Simulation summary

Within r2SCAN+rVV10, a neutral Te atom on Sb's site in clean AlSb(110) (1.61 nm² cell) (remark: the reference's carrier lies at the surface, so it depends on that one's depth) is found to have a ⟨d(Te–host)⟩ for the bonds of Te in the top atomic layer of 2.70 angstrom, an average bond length between Te in the second atomic layer and its host neighbors of 2.74 angstrom, an avg. Te-host bond length (Te in atomic layer 3) of 2.77 angstrom, an average Te–host bond length in the fourth layer of 2.76 angstrom and a d_avg of the Te–host bonds with Te in atomic layer 6 of 2.75 angstrom.
A neutral Te atom on P's site in clean GaP(110) (1.25 nm² cell) was studied in r2SCAN+rVV10, where its ⟨d(Te–host)⟩ for the bonds of Te in the top atomic layer equals 2.65 angstrom, its average bond length between Te in the second atomic layer and its host neighbors equals 2.66 angstrom, its avg. Te-host bond length (Te in atomic layer 3) equals 2.66 angstrom, its average Te–host bond length in the fourth layer equals 2.64 angstrom and its d_avg of the Te–host bonds with Te in atomic layer 6 equals 2.63 angstrom.